| Crystal | Space group | Case | Method | Remark | Result |
|---|---|---|---|---|---|
| Al₅PdRh₄ | #123 | neutral Rh monovacancy (V_Rh) (site 1 of 2), simulation box of 40 atoms | r²SCAN-L | - | D(E) averaged from about 0.4 eV below to about 0.4 eV above EF 0.320 states/eV per atom |
| Ga₂In₄N₅As | #1 | neutral N monovacancy (V_N) (site 4 of 5), simulation box of 24 atoms | BEEF-vdW | - | D(E) averaged from about 0.4 eV below to about 0.4 eV above EF 0.176 states/eV per atom |
| ZnFeTa₄ | #124 | neutral Fe monovacancy (V_Fe), simulation box of 24 atoms | r²SCAN | - | D(E) averaged from about 0.4 eV below to about 0.4 eV above EF 0.982 states/eV per atom |
| SnNi₄GeS₈ | #216 | - | r²SCAN+rVV10 | - | D(E) averaged from about 0.4 eV below to about 0.4 eV above EF 0.711 states/eV per atom; mixing enthalpy with respect to Fd3̄m Ni₂GeS₄ and Fd3̄m Ni₂SnS₄ 6.597 meV per atom |
| NbSnPtS6 | P3m1 | Cr substituting for Pt, 1 in 4 | r²SCAN | - | D(E) averaged from about 0.4 eV below to about 0.4 eV above EF 0.378 states/eV per atom; spin polarization P close to the Fermi level 17.79 %; net spin magnetization integrated over the cell 3.994 μ_B; maximum local spin moment 2.753 μ_B |
| TiPt8 | I4/mmm | Ge substituting for Pt (next to 11 Pt and 1 Ti), 6.25% Ge | optB86b-vdW | - | D(E) averaged from about 0.4 eV below to about 0.4 eV above EF 0.708 states/eV per atom |
| Zr₂Hf₃S₆Te₄ | #8 | - | r²SCAN+D3(BJ) | - | D(E) averaged from about 0.4 eV below to about 0.4 eV above EF 0.202 states/eV per atom |
| Nb₅Se₄ | #87 | Ta at the Nb position (Ta_Nb) (12-fold site), 1 of 15 replaced | r²SCAN | doubtful: the average over energy may be far from the value at the Fermi level itself, and can even change the other way | D(E) averaged from about 0.4 eV below to about 0.4 eV above EF 0.526 states/eV per atom |
| AlZnPtRu | #216 | neutral Al antisite on the Ru site (Al_Ru), simulation box of 32 atoms | r²SCAN+SOC | - | D(E) averaged from about 0.4 eV below to about 0.4 eV above EF 0.237 states/eV per atom |
| AlFeCo₂ | #225 | Cd at the Al position (Cd_Al), 1 of 8 replaced | TASK | - | D(E) averaged from about 0.4 eV below to about 0.4 eV above EF 0.484 states/eV per atom; spin polarization P close to the Fermi level -34.80 %; maximum local spin moment 3.068 μ_B |
| Ru₃Co₃TiTa | #6 | - | vdW-DF-C09 | - | D(E) averaged from about 0.4 eV below to about 0.4 eV above EF 1.247 states/eV per atom |
| Pt₂RhMg₃ | #164 | - | BLYP | - | D(E) averaged from about 0.4 eV below to about 0.4 eV above EF 0.235 states/eV per atom |
| In₃Ag₅ | #65 | - | GAM | - | D(E) averaged from about 0.4 eV below to about 0.4 eV above EF 0.319 states/eV per atom |
| CoRu₇ | #187 | Fe at the Ru position (Fe_Ru) (site 4 of 4), 3.57% Fe-doped | GGA-PBEsol | doubtful | D(E) averaged from about 0.4 eV below to about 0.4 eV above EF 0.924 states/eV per atom; net spin magnetization integrated over the cell 5.775 μ_B |
| Ga₂Co₃Mn | #65 | neutral Ga antisite on the Mn site (Ga_Mn), simulation box of 24 atoms | r²SCAN | - | D(E) averaged from about 0.4 eV below to about 0.4 eV above EF 0.629 states/eV per atom; spin polarization P close to the Fermi level 2.98 %; net spin magnetization integrated over the cell 17.76 μ_B; maximum local spin moment 3.399 μ_B |
| TiTa2Nb3C3 | R3 | Zr substituting for Ti, 1 in 4 | OFR2 | - | D(E) averaged from about 0.4 eV below to about 0.4 eV above EF 0.546 states/eV per atom |
| Cu₂Si | #189 | neutral Cu monovacancy (V_Cu) (12-fold site), simulation box of 27 atoms | HSE | - | D(E) averaged from about 0.4 eV below to about 0.4 eV above EF 0.207 states/eV per atom |
| Al₂Zn₉Y₃ | #12 | - | GGA-PBEsol | - | D(E) averaged from about 0.4 eV below to about 0.4 eV above EF 0.456 states/eV per atom |
| AlZr₂C | #166 | - | HSE | - | D(E) averaged from about 0.4 eV below to about 0.4 eV above EF 0.271 states/eV per atom |
| InAu₆Cu₂ | #71 | - | SOGGA | - | D(E) averaged from about 0.4 eV below to about 0.4 eV above EF 0.310 states/eV per atom |
| PtHfSc | #62 | - | r²SCAN+rVV10 | - | D(E) averaged from about 0.4 eV below to about 0.4 eV above EF 0.628 states/eV per atom |
| Nb₂CSb | #166 | Sn at the Sb position (Sn_Sb), 1 of 13 replaced | TM | - | D(E) averaged from about 0.4 eV below to about 0.4 eV above EF 0.656 states/eV per atom |
| Sc₄Y₂Ge₃O₂ | #139 | - | GGA-PBEsol | - | D(E) averaged from about 0.4 eV below to about 0.4 eV above EF 0.506 states/eV per atom; Hill shear modulus 67.09 GPa; VRH Young's modulus 165.4 GPa; elastic tensor component C11 201.0 GPa; elastic tensor component C12 84.00 GPa; elastic tensor component C13 43.61 GPa |
| Ni₄Nb₅P₄ | #2 | Co at the Ni position (Co_Ni), 1 of 8 replaced | GGA-PBEsol | - | D(E) averaged from about 0.4 eV below to about 0.4 eV above EF 0.543 states/eV per atom |
| Al₉NbTi₂ | #71 | neutral Ti monovacancy (V_Ti), simulation box of 36 atoms | HSEsol | doubtful: the average over energy may be far from the value at the Fermi level itself, and can even change the other way | D(E) averaged from about 0.4 eV below to about 0.4 eV above EF 0.272 states/eV per atom |
| Zn₃Y₂Ge | #69 | neutral Ne at an interstitial site (Neᵢ), simulation box of 36 atoms | GGA-PBEsol | - | D(E) averaged from about 0.4 eV below to about 0.4 eV above EF 0.469 states/eV per atom |
| CaLa2Zn3 | P4/mmm | neutral Zn vacancy (next to 8 La), 24-atom cell | GGA-PBEsol | - | D(E) averaged from about 0.4 eV below to about 0.4 eV above EF 0.876 states/eV per atom |
| NbSr₂O₄ | #139 | neutral O monovacancy (V_O) (next to 1 Nb), simulation box of 35 atoms | r²SCAN | - | D(E) averaged from about 0.4 eV below to about 0.4 eV above EF 0.302 states/eV per atom |
| Sc2PdZn5 | P21/m | - | SCAN+rVV10 | - | D(E) averaged from about 0.4 eV below to about 0.4 eV above EF 0.419 states/eV per atom |
| Ga₈N₃As₄Sb | #156 | - | HSE | - | D(E) averaged from about 0.4 eV below to about 0.4 eV above EF 0.059 states/eV per atom |
| MgSn2 | R32 | neutral Sn vacancy (next to 4 Mg and 8 Sn), 24-atom cell | LDA | - | D(E) averaged from about 0.4 eV below to about 0.4 eV above EF 0.481 states/eV per atom |
| In4NAs2Sb | R3m | neutral Sb-on-In antisite (next to 1 As and 3 N), 32-atom cell | rev-vdW-DF2 | - | D(E) averaged from about 0.4 eV below to about 0.4 eV above EF 0.162 states/eV per atom |